According to rev-vdW-DF2, the decomposition SiI3OH* → SiI3* + OH* on MoSi2(110) (tetragonal, Mo/Si-terminated) has an O–Si distance in the transition state, breaking bond of 3.42 Å, a modulus of the imaginary harmonic frequency of the transition structure on a rigid slab of 39 cm-1, a net Bader charge of the adsorbate at the transition state of -0.94 e and a ΔZPE‡ (forward) of -0.04 eV.